Q: What does LDA (VWN) give for SmRh2Si2 [Fmmm]?
A: The density of states N(E) averaged over approximately EF ± 0.4 eV is 2.004 states/eV per atom and the spin polarization near EF is 80.50 %.

Task: estimate the DFT-r2SCAN result for a neutral Zn vacancy in ZnSr [Pnma] (supercell of 32 atoms).
Answer: density of states N(E) averaged over approximately EF ± 0.4 eV 0.828 states/eV per atom

Task: estimate the DFT-HSE06 result for a (001) film of Nb (about 14 Å thick, with Ta for the outermost Nb).
Answer: density of states N(E) averaged over approximately EF ± 0.2 eV 0.911 states/eV per atom

Task: estimate the HISS result for AlAuS₂ (110) [P2/c] (6.3 Å thick).
Answer: E_vac − E_VBM 7.70 eV

Q: What does DFT-r2SCAN give for a Br-on-O substitution (4-fold site) in T′-lanthanum cuprate (12.5% Br-doped)?
A: The density of states N(E) averaged over approximately EF ± 0.4 eV is 0.235 states/eV per atom.

Q: What does PET-OMat-S (machine-learned potential) give for Ni₂Co₃Fe₂ [R3m]?
A: The elastic stiffness coefficient c44 is 48.92 GPa, the Poisson's ratio from the Hill-averaged bulk and shear moduli is 0.326, the speed of sound (longitudinal, polycrystalline) is 5.316 km s⁻¹, the transverse sound velocity vt of the polycrystalline aggregate is 2.700 km s⁻¹ and the elastic-constant Debye temperature TD is 404.4 K.

Q: What does HSEsol give for a neutral W-on-Mn antisite in Mn₂W [Fd-3m] (supercell of 24 atoms)?
A: The density of states N(E) averaged over approximately EF ± 0.4 eV is 0.823 states/eV per atom.

Task: estimate the PET-OMAD-S (machine-learned potential) result for ZnAu₄Mg₂Ba [R-3m].
Answer: elastic stiffness coefficient c44 18.71 GPa and Poisson's ratio from the Hill-averaged bulk and shear moduli 0.363

Task: estimate the r2SCAN+rVV10 result for a neutral Pt interstitial in BiPtRaO₆ [P312] (27-atom cell, μi = μi(pure element)).
Answer: E_form 2.37 eV

Q: What does DFT-PBEsol give for Fe substituting for Ti in Ti3Al [P63/mmc] (1 in 18) (remark: doubtful: the moment doesn't fit the electron count, so bands are partly filled on this k-mesh)?
A: The M_tot per cell is 2.924 μ_B and the max. atomic spin moment ms is 2.076 μ_B.

Task: estimate the DD-RSH-CAM result for a neutral Mn-on-Tl antisite in MnCdTl₂F₆ [Fm-3m] (supercell of 30 atoms).
Answer: theoretical widest band gap in the vicinity of the Fermi level 4.114 eV, theoretical E_LUMO − E_HOMO 0.000 eV, M_tot per cell 19 μ_B and max. atomic spin moment ms 4.724 μ_B

Task: estimate the DFT-r2SCAN result for BaSr3SnS5 [Cm].
Answer: formation energy -2.02 eV per atom